Calculated properties

With SCAN+rVV10, we obtain for CsKAg2O4 in No. 5 (-2% biaxial strain parallel to (001)) a volume per atom of 21.4 Å^3/atom.
Calculations on CdHfN2 in No. 166 (+1.6% biaxial strain parallel to (0001)) with HSE12 yield a volume per atom of 12.8 Å^3/atom.
With MACE-MPA-0 (machine-learned potential), we obtain for Ti2VIr2CuGa2 in No. 115 a volume per atom of 14.3 Å^3/atom.
With DFT-r2SCAN, we obtain for MoS3 (molybdenum trisulphide) in No. 74 (-2% biaxial strain parallel to (001)) a volume per atom of 19.0 Å^3/atom.
Calculations on RbAgGaF5 in No. 47 with DFT-r2SCAN yield a volume per atom of 16.5 Å^3/atom.
Calculations on LiAlI4 (lithium aluminum iodide) in No. 82 with DFT-PBEsol (remark: doubtful: it relaxed to a cell whose proportions differ from the given one's by over 8%) yield a volume per atom of 39.1 Å^3/atom.
With PET-MAD-S 1.6 (machine-learned potential), we obtain for BaSrMgB2S6 in No. 8 (+2% biaxial strain parallel to (100)) a volume per atom of 22.5 Å^3/atom.
With DFT (LDA), we obtain for YPtZnAl2 in No. 107 a volume per atom of 17.7 Å^3/atom.
Calculations on Hf4CuZn in No. 123 with DFT-HSE06 yield a volume per atom of 19.5 Å^3/atom.
With DFT-r2SCAN, we obtain for ZrHfMo in No. 156 a volume per atom of 19.7 Å^3/atom.
With EAM (force field), we obtain for Pt3Pd2 in No. 164 a volume per atom of 14.9 Å^3/atom.
With DFT-PBEsol, we obtain for KScPo2 in P63/mmc a volume per atom of 33.9 Å^3/atom.